rhombohedral perovskite LaGaO₃
functional: HSE
calculated bandgap: 5.50 eV
measured: LaGaO3 (orthorhombic perovskite, Pnma): band gap 4.4 eV

V₅Cr in P4/mmm
functional: mBEEF
calculated bandgap: 0.00 eV

Cs2SnCd2Te4 in C2/m, on the lattice of Rb2SnCd2Te4
functional: r²SCAN
average nearest-neighbor distance ⟨dNN⟩: 3.063 Å
⟨dNN⟩ (Cs site, 14-fold coordination): 4.140 Å

NbTaV in Imma, +3% shear deformation between [100] and [001]
functional: HSE
density of states within about 0.2 eV of the Fermi energy: 0.876 states/eV per atom
strain energy Es: 1.866 meV/atom
τ: 1.275 GPa

Mg₂ZrTiO₆ in C2/m
functional: DFT-LDA
⟨ε∞⟩: 5.343
n_avg (long-wavelength limit, mean over directions): 2.312

NbCo2B2 in Fmmm
functional: r2SCAN+rVV10
density of states within about 0.4 eV of the Fermi energy: 0.550 states/eV per atom

LaAuZn₂ in R3m
functional: WC
remark: doubtful: it includes the strain energy of another functional's geometry
formation energy from the elements: -0.43 eV/atom

HgGa₄P₄Se in R3m
functional: r²SCAN
a: 3.904 Å
length of lattice vector c: 49.28 Å
crystal density: 5.227 g/cm3
average nearest-neighbor distance ⟨dNN⟩: 2.380 Å

AgAuCdSiS4 in I-4
functional: DFT-LDA
remark: doubtful
reciprocal of the direction-averaged inverse hole effective mass: 0.339 m₀

CsNa2BiBr6 in R3, +1.2% biaxial strain in the (0001) plane
functional: r²SCAN
a: 7.758 Å
length of lattice vector c: 20.69 Å
crystal density: 4.007 g/cm3
average nearest-neighbor distance ⟨dNN⟩: 2.969 Å
distance from sodium to the closest atom in its first coordination shell: 2.952 Å
largest Na–ligand distance in the first coordination shell: 3.083 Å

Mg3Zn2O5 in R-3m, +1.6% biaxial strain in the (0001) plane
functional: GAM
strain energy Es: 4.661 meV/atom
average in-plane stress (tensile positive): 5.113 GPa

SrBe₂P₂ in I4/mmm
functional: r²SCAN
calculated lowest direct bandgap: 1.145 eV

RuRhPt2Al4 in P4mm
functional: r²SCAN
a: 3.072 Å
length of lattice vector c: 11.68 Å
crystal density: 10.58 g/cm3
average nearest-neighbor distance ⟨dNN⟩: 2.580 Å

Cs₂KLa₃Te₃Se₃ in P1
functional: r²SCAN
⟨ε∞⟩: 5.128
n_avg (long-wavelength limit, mean over directions): 2.264

Pd in Fm-3m, uniaxial [110] strain of +3.6%, laterally clamped
functional: r²SCAN
average nearest-neighbor distance ⟨dNN⟩: 2.764 Å
distance from palladium to the closest atom in its first coordination shell: 2.764 Å
largest Pd–ligand distance in the first coordination shell: 2.863 Å

NaGdSe₂ in R-3m, -2.4% (0001) biaxial strain
functional: GGA-PBEsol
calculated bandgap: 1.24 eV

CsRbAg₂S₂ in P4mm
functional: GGA-PBEsol
electron effective mass m*: 0.20 m₀

monoclinic beta-MoO₃
functional: BEEF-vdW
formation energy from the elements: -1.98 eV/atom
measured: MoO3 (orthorhombic, Pnma): formation enthalpy -745 kJ/mol, or -1.93 eV/atom (298 K)

CaZrPbO₅ in P-1, [100] axis strained uniaxially by -1.2%
functional: GGA-PBEsol
ε(0): 33.2

MoAl₅ in R-3c
functional: GGA-PBEsol
density of states within about 0.4 eV of the Fermi energy: 0.273 states/eV per atom

Ag2Au2Al in C2/m
functional: LDA (VWN)
calculated bandgap: 0.00 eV

LuRu₂ in Fd-3m
functional: r²SCAN
cell volume per atom: 17.0 A^3/atom

ordered Mg₀.₂₅Cd₀.₇₅O in P-43m, [110] axis strained uniaxially by -0.75%
functional: GGA-PBEsol
remark: without LO-TO splitting
highest optical phonon frequency at Γ: 491 cm^-1

TaNbPt₂S₆Se₂ in Cm, -3% (001) biaxial strain
functional: rVV10
remark: without LO-TO splitting
highest optical phonon frequency at Γ: 387 cm^-1